Simulation summary

Sb2Te (space group P-3m1) by r2SCAN+rVV10 => density 6.84 g/cm³, signed distance to the hull of all other phases (positive above) 102 meV per atom, atomization energy per atom 2.67 eV per atom, N(E_F) 0.58 per eV per atom
In₄ZnSb₅ (space group #82) by r2SCAN+rVV10 => density 5.70 g/cm³, signed distance to the hull of all other phases (positive above) 29 meV per atom, atomization energy per atom 2.75 eV per atom, N(E_F) 0.31 per eV per atom
Cd₃Y (space group #221) by DFT-r2SCAN => density 7.46 g/cm³, signed distance to the hull of all other phases (positive above) 53 meV per atom, atomization energy per atom 2.11 eV per atom, N(E_F) 0.87 per eV per atom
H₃OPbI₃ (space group #146) by DFT-r2SCAN => density 4.30 g/cm³, atomization energy per atom 2.74 eV per atom
LaLi₃ (space group #63) by DFT-r2SCAN => density 2.57 g/cm³, signed distance to the hull of all other phases (positive above) 87 meV per atom, atomization energy per atom 2.08 eV per atom, N(E_F) 0.74 per eV per atom
AlTc₂B₂ (space group #127) by DFT-PBEsol => density 7.95 g/cm³, N(E_F) 0.51 per eV per atom
LiIrPtGa (space group F-43m) by DFT-PBEsol => density 14.88 g/cm³, N(E_F) 0.24 per eV per atom
AuSr₂As (space group #225) by DFT-r2SCAN => density 6.74 g/cm³, signed distance to the hull of all other phases (positive above) 41 meV per atom, atomization energy per atom 3.58 eV per atom
Li₂Ge (space group #63) by DFT-r2SCAN => density 3.14 g/cm³, atomization energy per atom 2.67 eV per atom, N(E_F) 0.22 per eV per atom
LaRu2P2 (space group I4/mmm) by DFT-r2SCAN => density 7.52 g/cm³, signed distance to the hull of all other phases (positive above) -87 meV per atom, atomization energy per atom 5.81 eV per atom, N(E_F) 0.55 per eV per atom
I-WCu₂S₄ by r2SCAN+D4 => density 4.91 g/cm³, signed distance to the hull of all other phases (positive above) 29 meV per atom
CrOBr₂ (space group #71) by r2SCAN+rVV10 => density 4.70 g/cm³, atomization energy per atom 3.64 eV per atom
Ga2SiF6 (space group Fm-3m) by r2SCAN+rVV10 => density 3.67 g/cm³, signed distance to the hull of all other phases (positive above) 132 meV per atom, atomization energy per atom 4.43 eV per atom
Ir₄Fe (space group #139) by DFT-r2SCAN => density 19.84 g/cm³, signed distance to the hull of all other phases (positive above) 47 meV per atom, atomization energy per atom 6.68 eV per atom, N(E_F) 0.78 per eV per atom
T2-Al₂MgC₂ (space group #164) by r2SCAN+rVV10 => density 2.99 g/cm³, signed distance to the hull of all other phases (positive above) -40 meV per atom, atomization energy per atom 5.14 eV per atom
beta-BeO by DFT-r2SCAN => density 2.92 g/cm³, signed distance to the hull of all other phases (positive above) 15 meV per atom, atomization energy per atom 6.28 eV per atom; vs measured: density 2.69 g/cm³ (beta, tetragonal); BeO (P63mc): cohesive energy 281 kcal/mol, or 6.093 eV per atom